Relaxed structures from a DFT study of interstitial Cu near the interface of amorphous Al2O3 on amorphous InGa3Zn2O8

They can include metastable forms and reference structures, such as a clean host or a free molecule. Learned potentials proposed many of the starting structures, and made any amorphous part.

A periodic cell (Al52Ga30In10O158Zn20), relaxed in r2SCAN:
270
Lattice="11 0 0 0 11 0 0 0 25.3497" pbc="T T T"
Ga 8.323 3.61 0.153
O 7.897 9.414 0.265
O 0.211 9.887 0.279
In 2.436 3.906 0.46
Zn 3.566 0.73 0.681
Zn 7.924 0.6 0.902
Ga 5.565 5.185 0.886
O 5.922 7.143 0.941
Ga 9.546 9.024 1.012
O 5.753 3.179 1.15
O 3.703 5.479 1.141
Ga 3.16 7.275 1.088
O 8.925 4.984 1.341
In 10.779 6.085 1.279
O 1.347 7.666 1.257
O 8.95 2.31 1.354
O 2.991 2.327 1.696
O 3.299 10.128 1.708
O 0.405 0.94 1.79
Zn 1.424 10.055 1.836
Zn 10.721 2.839 1.863
O 6.384 0.456 2.168
O 9.04 10.462 2.249
O 0.721 4.42 2.381
O 9.85 7.707 2.429
Ga 6.079 2.176 2.614
O 3.967 7.816 2.7
O 6.091 5.371 2.782
Ga 5.74 7.241 2.914
Zn 8.096 4.464 3.032
Ga 10.308 0.358 3.23
O 7.258 8.133 3.299
Ga 3.837 9.864 3.426
Ga 2.846 2.051 3.471
In 7.25 10.155 3.539
O 0.481 9.872 3.617
O 7.402 2.753 3.772
O 4.683 2.565 3.87
Ga 10.989 8.107 3.857
Zn 4.826 4.619 3.959
O 1.119 6.712 3.974
O 2.88 0.377 4.111
Ga 1.299 4.8 4.1
O 10.131 1.897 4.242
Zn 8.547 7.129 4.164
Zn 3.003 7.099 4.354
O 5.379 9.902 4.414
O 1.78 2.942 4.629
O 8.655 5.348 4.643
O 3.147 5.145 4.719
O 8.703 10.841 4.923
Ga 8.364 1.754 5.032
O 5.089 7.235 5.024
O 2.95 8.94 4.996
Zn 1.667 10.417 5.167
O 9.922 8.004 5.414
Ga 5.415 2.494 5.598
O 5.894 4.269 5.708
Zn 10.787 2.882 5.836
O 6.678 1.227 5.924
O 0.55 4.701 5.857
Ga 4.631 8.867 5.908
Zn 4.833 5.948 6.374
O 8.826 2.866 6.503
In 7.786 4.902 6.511
In 2.464 3.888 6.564
Zn 10.754 6.329 6.58
In 9.227 9.687 6.65
O 0.534 10.267 6.662
O 4.015 2.42 6.782
O 4.551 10.472 6.951
O 7.163 9.262 7.143
Ga 6.329 10.886 7.179
O 1.395 7.05 7.405
O 0.992 2.43 7.47
O 9.254 5.827 7.605
O 6.308 6.134 7.644
Zn 1.515 0.553 7.804
O 3.707 5.12 7.75
O 4.232 8.092 7.768
Ga 0.903 8.722 7.76
O 9.013 0.271 8.125
O 10.146 8.746 8.376
Ga 4.506 1.938 8.481
In 8.115 2.18 8.454
O 6.194 1.158 8.594
Ga 3.903 9.836 8.645
Zn 2.933 6.731 8.705
O 7.164 4.033 8.775
In 6.222 7.917 8.758
O 2.04 9.637 8.818
O 3.221 0.757 8.936
Ga 5.438 4.888 8.884
Ga 0.408 2.748 9.228
Zn 8.869 5.101 9.324
O 9.677 3.228 9.552
O 4.585 3.322 9.684
O 5.485 9.717 9.656
O 0.298 0.909 9.783
O 1.652 3.976 9.824
Ga 9.528 7.901 9.865
Ga 9.636 10.976 9.859
O 4.867 6.329 9.958
O 7.789 7.396 9.992
Zn 1.971 0.084 10.389
Zn 6.331 0.24 10.527
O 10.04 6.253 10.489
O 8.217 1.032 10.568
O 2.062 6.97 10.571
Ga 3.131 3.365 10.819
O 9.859 9.469 10.956
In 0.775 5.407 11.208
O 3.018 9.795 11.297
O 2.498 1.778 11.524
In 9.182 2.603 11.698
Zn 7.917 6.347 11.728
Ga 4.498 6.371 11.767
Ga 2.211 8.292 11.88
O 5.342 1.023 12.023
O 3.551 4.699 12.036
O 0.017 3.549 12.065
O 8.182 4.454 12.097
O 6.131 6.893 12.419
Zn 3.711 0.149 12.515
O 10.307 1.045 12.793
Ga 1.087 1.549 12.766
Ga 9.888 9.119 12.827
O 3.519 7.473 12.95
O 8.535 7.858 12.967
O 0.658 8.346 12.998
O 0.684 5.659 13.306
Ga 6.195 1.86 13.383
O 1.988 0.052 13.471
Ga 6.77 8.245 13.541
O 8.04 2.108 13.608
O 5.99 3.672 13.651
Zn 4.106 4.129 13.764
Al 7.824 4.106 13.803
O 6.573 10.039 13.767
Al 0.168 4.074 13.852
O 1.374 2.783 14.037
Al 0.725 7.083 14.284
O 9.721 10.027 14.425
Ga 9.453 0.939 14.569
O 9.534 4.032 14.572
O 7.504 5.617 14.773
Al 3.767 7.509 14.792
O 4.215 5.709 15
O 5.525 1.363 15.095
O 5.775 7.621 15.081
O 3.395 9.306 15.076
Al 2.025 10.474 15.115
O 2.121 6.833 15.273
O 10.351 7.289 15.333
Al 6.488 10.846 15.305
O 3.315 3.438 15.507
Al 5.888 5.794 15.613
Al 8.787 6.497 15.719
Al 1.502 2.512 15.812
O 8.082 0.37 15.905
O 10.557 1.912 15.862
O 0.843 4.305 15.85
Al 2.551 5.146 15.853
Al 9.966 9.004 15.942
O 2.316 0.948 16.032
O 0.703 9.661 16.024
O 8.281 8.222 16.071
Al 4.82 2.699 16.15
Al 9.844 3.571 16.37
O 5.854 4.127 16.466
O 5.762 9.812 16.508
Al 6.611 8.219 16.73
Al 4.096 9.361 16.722
O 8.15 2.873 16.949
O 9.035 5.186 16.921
O 4.112 7.652 17.025
O 6.733 6.377 17.166
Al 7.368 4.424 17.361
Al 8.043 1.211 17.471
O 4.374 1.94 17.637
O 2.643 5.311 17.602
O 2.95 10.194 17.646
O 1.619 2.575 17.759
Al 1.192 9.628 17.76
Al 2.747 1.023 17.904
O 10.255 9.128 18.099
O 10.398 3.474 18.19
Al 2.932 6.986 18.151
O 1.465 7.961 18.221
O 6.609 0.627 18.321
Al 1.272 4.343 18.348
O 9.437 0.817 18.489
Al 0.001 1.808 18.545
O 6.92 8.551 18.452
O 0.981 0.217 18.58
O 0.196 5.733 18.595
Al 7.319 6.846 18.928
Al 9.539 5.062 18.964
Al 10.83 7.442 18.962
O 7.586 4.786 19.083
O 9.068 6.872 19.087
Al 5.193 1.571 19.189
Al 6.449 10.076 19.368
Al 9.521 10.245 19.354
O 3.461 0.944 19.655
O 4.814 9.35 19.695
O 3.507 6.821 19.791
O 5.984 2.943 20.102
O 1.963 4.243 20.069
O 6.012 6.45 20.067
O 8.019 10.062 20.236
O 0.551 1.894 20.257
Al 1.073 0.139 20.486
Al 6.191 4.72 20.523
O 5.764 0.482 20.604
O 2.201 9.73 20.618
O 9.855 4.683 20.688
O 0.265 7.496 20.683
Al 4.968 7.829 20.679
Al 3.871 10.501 20.685
Al 2.99 5.514 20.83
O 10.519 10.319 20.773
Al 1.381 3.031 21.255
O 4.424 4.657 21.424
Al 6.576 1.85 21.459
Al 0.107 5.822 21.56
Al 1.802 8.139 21.573
O 6.321 8.518 21.675
O 8.267 2.32 21.921
Al 7.665 9.535 21.902
O 7.232 4.899 22.023
O 1.857 6.246 21.951
O 3.668 8.128 21.962
Al 8.901 4.186 22.13
O 2.755 2.422 22.243
O 1.092 0.378 22.285
O 0.526 3.998 22.415
O 3.993 10.891 22.5
Al 10.698 10.169 22.604
Al 4.149 3.426 22.675
O 9.171 9.055 22.719
O 7.137 0.045 22.85
O 5.634 2.492 22.809
O 9.842 6.042 22.776
Al 2.562 0.804 23.069
O 0.858 8.797 23.079
Al 8.453 1.297 23.394
Al 6.645 5.771 23.472
Al 9.304 7.479 23.555
Al 4.244 7.876 23.588
Al 5.438 10.748 23.582
O 5.06 6.366 23.663
O 9.988 0.494 23.851
O 9.308 3.735 23.881
O 7.644 7.124 24.047
Al 0.058 3.97 24.082
O 5.425 9.1 24.249
O 4.031 3.508 24.431
O 2.095 0.566 24.72
O 7.468 1.928 24.723
Al 5.683 2.58 24.721
O 2.883 7.994 24.72
O 6.71 4.547 24.795
Al 1.036 8.359 24.848
O 5.064 0.885 24.856
O 0.895 5.192 25.037
O 0.525 2.63 25.136
O 10.256 7.647 25.051
Al 6.712 8.219 25.13
Al 0.377 0.802 25.228

A periodic cell (Al104CuGa60In20O316Zn40, charge +3), relaxed in HSE06:
541
Lattice="11 11 0 -11 11 0 0 0 25.3497" pbc="T T T"
O 7.805 9.322 0.13
Ga -2.671 3.853 0.212
Ga -2.704 14.854 0.194
O 0.301 20.943 0.226
O -3.205 9.326 0.25
O 0.25 9.884 0.331
In 2.518 3.862 0.378
In 2.495 14.857 0.447
Zn 7.159 11.217 0.471
Zn -3.771 11.19 0.6
O -5.454 7.163 0.702
Zn 3.583 11.647 0.657
Zn -7.381 11.659 0.668
Ga -1.421 20.227 0.744
O 3.771 5.481 0.972
O 6.437 6.946 0.982
Ga 3.158 7.229 1.03
Ga -1.486 9.067 0.985
Ga -5.414 16.07 0.972
Ga 5.498 16.228 0.981
O -2.101 16.661 1.019
Ga 3.434 18.321 0.997
O -2.155 5.446 1.133
O 3.634 16.447 1.144
In -0.148 6.132 1.236
O 1.38 7.679 1.232
O -5.198 14.106 1.199
O 5.752 14.217 1.199
In 0.02 17.185 1.162
O 1.483 18.737 1.183
O -1.96 2.839 1.593
O 0.364 0.979 1.748
Zn -0.029 2.881 1.689
O -7.736 10.115 1.749
O -8.006 13.298 1.665
O 2.961 13.251 1.679
O 3.272 10.076 1.754
O 0.25 11.968 1.8
Zn -0.234 13.842 1.802
O -2.142 14.226 1.799
Cu -2.906 18.04 1.801
Zn -9.592 9.729 1.89
Zn 1.411 9.742 1.928
O 8.974 10.527 2.079
O 6.189 11.389 2.149
O -2.045 10.439 2.231
O -1.261 18.779 2.181
O -4.754 11.319 2.26
O 0.684 15.484 2.304
O 0.763 4.501 2.369
O -1.191 7.73 2.356
O 4.001 7.689 2.639
Ga 6.008 13.139 2.613
Ga -4.931 13.066 2.67
O -5.078 5.523 2.825
Zn -2.805 6.36 2.777
O -7.137 7.801 2.791
O -5.04 16.312 2.839
O -3.826 7.953 3.148
O 7.306 8.023 3.134
Ga 10.234 11.408 3.119
Ga 5.65 7.136 3.169
Ga -0.739 11.275 3.221
Zn -2.274 3.642 3.271
Zn -2.818 15.175 3.334
Ga -5.468 7.286 3.43
Ga 3.916 9.957 3.443
In 7.313 10.148 3.382
Ga -8.187 12.982 3.441
Ga -7.209 9.84 3.477
In -3.756 9.951 3.522
Ga 2.804 13.011 3.466
O 0.401 9.762 3.644
O 0.263 20.78 3.559
O 0.944 6.723 3.939
O 7.278 13.439 3.902
O -6.362 13.451 3.883
O 4.626 13.551 3.869
Zn 4.694 15.596 3.946
O 0.77 17.744 3.9
Ga -0.473 19.064 3.889
Ga -0.347 8.031 3.979
O -3.712 13.514 3.961
Zn -6.25 15.471 4.038
Ga 1.168 15.804 4.047
Ga 1.282 4.835 4.122
O -8.246 11.318 4.121
Zn 2.77 7.183 4.234
O 2.88 11.349 4.15
O -0.99 1.89 4.273
O -2.321 5.209 4.305
O 5.509 9.779 4.307
Zn 2.655 18.134 4.297
O -5.654 9.661 4.415
O -0.983 12.692 4.369
O 1.706 13.939 4.55
O 1.872 3.032 4.57
O 2.976 16.223 4.595
O 3.172 5.337 4.74
O -2.675 16.395 4.734
O 3.157 8.885 4.944
O 8.646 10.75 4.882
O -8.143 8.892 5.044
O -2.442 10.613 5.004
Zn -3.259 18.186 5.042
O 5.629 7.228 5.101
Zn 1.689 10.236 5.14
Zn -9.514 10.295 5.097
O -5.953 7.153 5.241
Ga -2.726 12.488 5.186
Ga 8.272 12.565 5.215
O -1.51 19.02 5.404
Ga -5.64 13.344 5.634
Ga 5.438 13.44 5.582
O 5.871 15.249 5.636
O -1.004 7.978 5.659
O -5.24 15.14 5.762
O 0.383 15.634 5.753
Zn -0.335 2.915 5.916
O 0.54 4.67 5.864
Ga 4.848 8.878 5.911
Zn -0.342 13.805 5.862
Ga -6.511 8.778 6.023
O -4.421 12.068 6.06
O 6.63 12.161 6.122
In -3.223 4.978 6.193
Zn 4.734 5.954 6.36
O -2.269 2.852 6.535
In 2.34 14.846 6.476
Zn 4.749 16.784 6.527
In 2.422 3.813 6.59
Zn -0.26 6.319 6.632
O -2.273 13.724 6.568
In -3.347 15.669 6.62
O 0.386 21.234 6.638
In -1.924 9.509 6.75
In 9.108 9.696 6.694
O 0.668 10.24 6.711
O 3.982 13.457 6.713
Zn -0.338 17.164 6.693
O -7.059 13.325 6.807
O 4.562 10.476 6.897
O 7.035 9.165 7.046
O -6.525 10.371 7.021
O -3.94 9.12 7.283
Ga -4.752 10.751 7.343
O 1.221 18.063 7.346
O 0.944 2.388 7.452
O -1.842 5.688 7.468
O 1.345 7.037 7.481
Ga 6.308 10.834 7.459
O 0.902 13.478 7.471
O 4.283 8.035 7.634
O -1.887 16.726 7.606
O -4.772 17.043 7.633
O 3.622 5.086 7.738
O -4.737 5.924 7.743
O 3.398 16.106 7.68
Ga 0.881 8.726 7.825
Zn -9.548 11.491 7.806
Zn 1.453 11.621 7.759
Ga 0.758 19.718 7.769
O -6.867 8.005 7.865
O -2.089 11.18 8.136
O 8.74 11.222 8.166
Ga 4.387 12.963 8.423
O -0.987 19.744 8.397
O -0.862 8.792 8.486
Ga 3.863 9.787 8.522
Ga -6.562 12.865 8.514
In 8.041 13.247 8.538
In -2.957 13.082 8.556
Zn 2.85 6.688 8.743
Ga -7.185 9.757 8.739
O -4.884 12.083 8.691
O 6.094 12.263 8.694
Zn 2.754 17.659 8.677
In -4.864 7.791 8.835
In 6.157 7.82 8.766
O -9.066 9.614 8.783
O 3.136 11.714 8.821
O -3.919 14.947 8.761
Ga -5.659 15.831 8.871
O 2.112 9.422 8.953
O -7.845 11.69 8.964
Ga 5.574 15.812 9.141
Ga 0.391 2.716 9.229
O -3.798 3.989 9.286
Zn -2.165 5.139 9.274
Ga 0.354 13.724 9.262
O 5.541 9.792 9.435
Zn -2.191 16.05 9.365
O -1.314 3.211 9.547
O -1.383 14.18 9.584
O 4.449 14.341 9.627
O 0.216 0.853 9.704
O -5.559 9.644 9.684
O 0.288 11.851 9.716
O -6.493 14.285 9.669
O 1.62 3.943 9.838
Ga -1.37 10.912 9.844
O 4.818 6.308 9.937
Ga 9.535 10.981 9.878
O 1.562 14.965 9.877
Ga -1.566 18.903 9.91
O -6.117 6.274 10.04
O -3.212 7.3 9.988
Ga -1.493 7.901 9.955
O -3.287 18.346 9.997
O -0.902 6.234 10.382
Zn 2.003 11.028 10.353
Zn -9.122 11.071 10.404
Zn 6.257 11.318 10.548
O -1.015 17.248 10.466
Zn -4.706 11.168 10.591
O -2.782 11.984 10.583
O 8.187 12.072 10.606
O 1.995 17.931 10.568
O 2.117 6.903 10.662
Ga 3.085 3.341 10.842
Ga 3.058 14.376 10.843
O -1.182 9.458 11.02
O -1.232 20.47 10.972
In 0.75 5.392 11.231
In 0.683 16.401 11.23
O -8.05 9.764 11.262
O 3.044 9.791 11.359
O -8.565 12.749 11.514
O 2.448 12.753 11.49
In -1.827 2.65 11.71
In -1.839 13.56 11.741
Zn -3.139 6.329 11.78
Ga 4.428 6.363 11.757
Zn -3.159 17.32 11.774
Ga 4.481 17.356 11.837
Ga 2.215 8.291 11.913
Ga 2.174 19.252 11.874
O 3.572 4.658 12.043
O 0.01 3.564 12.094
O -5.677 11.991 12.066
O 5.326 12.042 12.077
O -0.03 14.541 12.089
O -2.842 15.429 12.111
O 3.567 15.669 12.063
O -2.782 4.481 12.182
O 6.066 6.918 12.404
O -4.896 6.921 12.464
Zn -7.32 11.107 12.494
Zn 3.709 11.14 12.569
O -0.696 1.079 12.81
Ga 1.082 1.549 12.814
O -0.688 12.036 12.829
Ga 1.09 12.527 12.788
Ga -1.148 20.099 12.845
Ga -1.113 9.105 12.887
O 3.504 7.459 12.985
O -2.474 7.855 12.992
O 0.657 8.34 13.017
O 3.478 18.468 12.971
O -2.508 18.851 12.972
O 0.621 19.319 12.982
O 0.694 5.663 13.323
O 0.662 16.647 13.316
Ga -4.811 12.836 13.416
Ga 6.214 12.872 13.42
Ga 6.733 8.255 13.536
O -9.009 11.047 13.488
O 1.991 11.054 13.507
Ga -4.224 8.253 13.587
O -2.964 13.086 13.616
O 8.054 13.122 13.637
O -5 14.647 13.692
O 6.012 14.678 13.694
Zn 4.129 4.139 13.783
O -4.41 10.046 13.805
O 6.564 10.047 13.783
Al -3.176 15.084 13.824
Zn 4.133 15.123 13.792
Al -3.155 4.103 13.864
Al 0.178 4.085 13.877
Al 0.163 15.056 13.863
O 1.387 13.781 14.037
O 1.392 2.801 14.054
Al 0.745 7.079 14.305
Al 0.72 18.073 14.286
O 9.717 10.039 14.42
O -1.256 10.021 14.478
O -1.444 4.048 14.618
Ga -1.534 11.929 14.599
Ga 9.465 11.962 14.58
O -1.467 15.007 14.587
O -3.484 5.611 14.829
Al -7.243 7.51 14.834
Al 3.773 7.504 14.81
O -3.48 16.609 14.79
O 4.231 5.715 15.021
O 4.222 16.715 15.019
O -5.205 7.624 15.119
O 5.792 7.622 15.094
O -7.586 9.316 15.09
O 3.422 9.306 15.084
Al -8.943 10.496 15.134
Al 2.049 10.468 15.139
O -5.465 12.36 15.131
O 5.546 12.372 15.124
O 2.135 6.836 15.301
Al -4.499 10.849 15.34
Al 6.509 10.855 15.318
O 2.111 17.817 15.279
O -0.647 18.309 15.337
O -0.631 7.286 15.35
O 3.337 3.451 15.528
O 3.328 14.435 15.523
Al -5.107 5.805 15.646
Al -5.097 16.801 15.624
Al -2.191 6.498 15.743
Al -2.21 17.518 15.726
Al 1.532 2.539 15.827
Al 1.529 13.508 15.812
O -0.421 1.926 15.888
O 0.873 4.32 15.873
Al 2.573 5.156 15.877
O -2.91 11.393 15.92
O 8.099 11.389 15.917
O -0.418 12.905 15.888
O 0.847 15.294 15.85
Al 2.554 16.135 15.857
Al -1.021 20.03 15.93
Al -0.996 8.989 15.982
O 0.748 9.632 16.04
O 2.344 11.944 16.047
O -8.651 11.976 16.042
O 0.715 20.694 16.013
O -2.689 8.217 16.106
O -2.703 19.238 16.085
Al -6.155 13.715 16.167
Al 4.841 13.711 16.176
Al -1.128 3.586 16.394
Al -1.122 14.571 16.367
O -5.213 9.809 16.545
O 5.789 9.823 16.523
O -5.121 15.141 16.479
O 5.861 15.142 16.501
Al 6.626 8.228 16.731
Al -6.882 9.365 16.735
Al 4.127 9.363 16.719
Al -4.355 8.221 16.756
O -1.927 16.201 16.926
O -2.83 2.9 16.965
O -1.935 5.206 16.96
O -6.905 7.651 17.001
O 4.146 7.661 17.041
O -2.813 13.893 16.978
O -4.255 6.384 17.2
O -4.238 17.387 17.174
Al -3.612 4.451 17.372
Al -3.605 15.442 17.351
Al -2.933 12.228 17.479
Al 8.063 12.239 17.474
O 2.679 5.327 17.623
O -8.023 10.226 17.641
O 2.639 16.297 17.606
O 2.998 10.195 17.659
O -6.579 12.977 17.67
O 4.403 12.951 17.664
Al 1.222 20.674 17.737
O 1.658 2.601 17.769
Al 1.247 9.611 17.763
O 1.646 13.567 17.756
Al 2.784 12.025 17.905
Al -8.203 12.058 17.904
O -0.708 9.112 18.088
Al 2.921 17.981 18.121
O -0.728 20.175 18.074
O -0.57 3.498 18.2
Al 2.986 6.99 18.181
O -0.548 14.501 18.18
O 1.484 18.998 18.171
O 1.518 7.965 18.284
O -4.356 11.65 18.348
O 6.638 11.645 18.344
Al 1.322 4.359 18.368
Al 1.271 15.331 18.352
Al 0.03 1.835 18.519
O -4.057 8.549 18.483
O 6.924 8.559 18.459
O -1.525 11.816 18.466
O 9.458 11.851 18.49
Al 0.037 12.798 18.494
O 0.241 5.738 18.645
O 1.014 11.195 18.567
O -9.996 11.251 18.569
O 0.25 16.78 18.625
Al -3.648 6.845 18.946
Al -1.425 16.103 18.887
Al -3.645 17.869 18.916
Al -0.158 18.51 18.863
Al -1.428 5.077 18.962
Al -0.138 7.446 18.984
O -1.896 17.908 19.019
O -3.397 4.806 19.099
O -1.898 6.88 19.106
O -3.385 15.818 19.073
Al -5.75 12.593 19.219
Al 5.229 12.585 19.211
Al -1.434 10.247 19.327
Al 9.545 10.283 19.341
Al -4.516 10.086 19.385
Al 6.48 10.097 19.358
O -6.176 9.387 19.655
O 4.862 9.367 19.735
O -7.483 11.974 19.664
O 3.496 11.954 19.669
O 3.62 6.802 19.805
O 3.53 17.804 19.75
O 2.064 4.261 20.086
O -4.953 6.465 20.101
O 6.039 13.943 20.128
O 1.92 15.217 20.092
O 0.599 1.944 20.231
O 6.142 6.499 20.172
O -2.928 10.088 20.223
O 8.045 10.059 20.229
O 0.558 12.861 20.207
O -4.951 13.972 20.167
Al 1.094 11.128 20.458
Al -9.913 11.198 20.455
Al -4.645 15.743 20.54
Al 6.222 15.724 20.517
Al -6.015 7.85 20.623
O 2.245 9.732 20.64
O -8.793 9.794 20.583
O -5.156 11.509 20.639
O 5.806 11.497 20.641
O -1.097 15.769 20.606
O 0.256 18.667 20.588
O -1.12 4.71 20.696
O 0.278 7.504 20.712
Al 5.038 7.859 20.706
Al -7.12 10.512 20.654
Al 3.896 10.523 20.684
O -0.443 10.283 20.751
Al 2.994 16.488 20.777
O -0.471 21.405 20.762
Al 3.076 5.526 20.87
Al 1.438 3.056 21.24
Al 1.287 14.007 21.255
Al 0.071 17.014 21.309
O 4.417 15.61 21.379
Al 0.136 5.828 21.549
Al -4.298 12.865 21.476
Al 6.641 12.866 21.482
Al 1.816 19.204 21.487
O 4.524 4.729 21.572
Al 1.822 8.14 21.563
O -4.691 8.626 21.62
O 6.311 8.634 21.797
O 1.796 17.247 21.819
O 1.89 6.255 21.943
O -7.35 8.176 21.871
Al -3.289 9.553 21.873
Al 7.707 9.618 21.913
O -3.742 4.885 22.028
O 3.705 8.093 21.97
O -2.619 13.317 22.015
O 8.318 13.371 21.96
O -3.624 15.855 22.043
Al -2.062 4.218 22.135
O -8.183 13.451 22.231
Al -1.833 15.178 22.152
O -9.893 11.449 22.263
O 1.084 11.392 22.255
O 2.689 13.49 22.285
O 0.553 3.996 22.401
O 0.166 14.656 22.412
O -6.986 10.933 22.471
O 3.979 10.953 22.507
Al -0.282 10.161 22.573
Al -0.272 21.238 22.567
O -1.811 9.025 22.7
Al -6.745 14.367 22.666
Al 4.163 14.406 22.653
O -1.002 17.072 22.684
O -1.777 20.113 22.699
O -1.118 6.001 22.816
O 5.661 13.472 22.836
O -3.778 11.048 22.889
O 7.202 11.128 22.89
O -5.264 13.418 22.863
Al -8.413 11.834 23.021
Al 2.523 11.845 23.049
O 0.914 19.865 23.004
O 0.9 8.826 23.066
Al -4.381 5.749 23.439
O -5.947 6.378 23.42
Al -4.231 16.736 23.448
Al -1.545 18.503 23.448
Al -1.702 7.456 23.549
Al -6.737 7.893 23.469
Al -5.518 10.753 23.469
Al 5.462 10.823 23.495
Al -2.471 12.283 23.471
Al 8.554 12.453 23.48
Al 4.263 8.009 23.592
O -1.672 3.702 23.925
O 5.379 6.707 23.932
O -0.965 11.429 23.882
O 10.044 11.533 23.877
O -3.171 18.065 23.922
O -3.373 7.091 24.028
O -1.713 14.917 24.019
Al 0.086 3.996 24.056
O -5.575 9.119 24.141
Al 0.05 14.903 24.111
O 5.394 9.225 24.302
O -6.877 14.418 24.429
O 4.059 14.465 24.421
O 2.945 19.009 24.639
O 2.895 8.008 24.704
O -8.81 11.59 24.684
O 2.112 11.585 24.712
Al 5.742 13.659 24.745
Al 1.151 19.424 24.749
O -4.348 4.559 24.81
Al 6.654 8.044 24.837
Al 1.036 8.398 24.808
Al -5.208 13.548 24.75
O -4.341 15.507 24.792
O -5.718 11.778 24.926
O 5.223 11.869 24.918
O -3.354 12.907 24.906
O 7.554 12.97 24.863
O -0.613 18.751 24.938
O 0.961 5.172 25.035
O -0.724 7.711 25.011
Al -4.395 8.148 25.049
O 0.992 16.109 24.959
O 0.61 2.634 25.078
Al 0.471 0.798 25.205
O 0.434 13.574 25.19
Al 0.392 11.742 25.269
